First-principles data

| crystal | symmetry | theory | remark | result |
|---|---|---|---|---|
| trigonal HfSnS3Te | P3m1 | r2SCAN+rVV10 | - | DOS within ~0.2 eV of EF 0.216 states/eV per atom |
| tetragonal intermetallic Ta4WRu | P4/mmm | HSE12s | - | DOS within ~0.2 eV of EF 0.400 states/eV per atom |
| tetragonal intermetallic CaCu2In | P4/mmm | vdW-DF-cx | - | DOS within ~0.2 eV of EF 0.407 states/eV per atom; ⟨vF⟩ 7.388 10⁵ m/s; shear modulus (VRH average) 29.90 GPa; VRH Young's modulus 77.83 GPa; c11 109.3 GPa; c12 39.68 GPa |
| trigonal molybdenum tantalum vanadium carbide MoTa2V3C3 | P3m1 | LDA | - | DOS within ~0.2 eV of EF 0.453 states/eV per atom |
| orthorhombic intermetallic Hf2Zn2Sn | Cmmm | LDA | - | DOS within ~0.2 eV of EF 0.453 states/eV per atom |
| V6CuPd | Pm-3 | SCAN | - | DOS within ~0.2 eV of EF 1.258 states/eV per atom |
| hexagonal Eu2Cu2SiGe | P-6m2 | HSE | doubtful: it relaxed to a cell whose proportions differ from the given one's by over 8% | DOS within ~0.2 eV of EF 0.488 states/eV per atom; spin polarization around the Fermi energy 9.93 %; shear modulus (VRH average) 29.05 GPa; VRH Young's modulus 74.46 GPa; c11 107.8 GPa; c12 59.44 GPa |
| hexagonal intermetallic HfPtGa | P63/mmc | HISS+SOC | doubtful: it relaxed to a cell whose proportions differ from the given one's by over 8% | DOS within ~0.2 eV of EF 0.497 states/eV per atom |
| SrPt2Zn3 | P6/mmm | r2SCAN+D3(BJ) | - | DOS within ~0.2 eV of EF 0.329 states/eV per atom |
| W3Mo | P4/mmm | LDA | - | DOS within ~0.2 eV of EF 0.529 states/eV per atom; ⟨vF⟩ 6.316 10⁵ m/s |
| Hg4SSe2Te | P2/m | GGA-PBEsol | doubtful | DOS within ~0.2 eV of EF 0.495 states/eV per atom |
| hexagonal intermetallic AgAl5 | P-62m | WC | - | DOS within ~0.2 eV of EF 0.408 states/eV per atom |